First-principles data

tetragonal ordered CsZn0.5Mg0.5IBr2 (I4/mmm); PBEsol; mean electron effective mass: 0.21 electron masses
tetragonal InAl2P3 (I-4m2); HSE06; computed smallest direct gap: 2.541 eV
MgCd3SeTe3 (Pmm2), +1% uniaxial strain along [010]; r²SCAN; energy relative to the unstrained cell: 0.426 meV/atom; uniaxial stress, positive in tension: 0.410 GPa
tetragonal ordered Rb2S0.5Se0.5 (P4/mmm), (001) biaxial strain, ε∥ = +1%, ε⊥ = 0; GAM; mean in-plane stress, positive in tension: 0.345 GPa
tetragonal Ta2W2Ti (I4mm); HSE12s; volume: 17 Å³ per atom
hexagonal BaZnSi (P63/mmc); r²SCAN; formation energy: -0.5 eV per atom
cubic ordered Sc0.75Al0.25N (Pm-3m), (001) plane strained biaxially by +4.5%; HSE06; volume: 11 Å³ per atom
cubic Hf3ZrO (Pm-3m); r²SCAN; volume: 18 Å³ per atom
CuInCl4 (I-4); HSE06 (remark: doubtful: it relaxed to a cell whose proportions differ from the given one's by over 8%); volume: 30 Å³ per atom
tetragonal TlAlPAs (P-4m2); LDA (remark: doubtful: the gap is so narrow that the bands may be crossed or inverted); computed smallest direct gap: 0.031 eV
KRbH2F4 (I422); r²SCAN (remark: without LO-TO splitting); highest zone-center phonon frequency: 1367 cm⁻¹
trigonal ordered Hg0.125Zn0.875S0.75Se0.25 (P3m1); DD-RSH-CAM; computed band gap: 2.6 eV